a-InZnO (In:Zn = 1:2), O atom (bonded to 1 In and 3 Zn; 4.00 Å from the defect) at interstitial H (charge +1; as a hydroxyl; nearest metals Zn at 2.3 Å, Zn at 2.4 Å, Zn at 2.5 Å, In at 2.6 Å and Zn at 2.7 Å) | DFT-r2SCAN (remark: such values missed their lab check; a learned potential made the glass; includes a lasting rearrangement of the glass) | electric quadrupole coupling constant C_Q of the O-17 nucleus 0.77 MHz | electric field gradient asymmetry parameter 0.66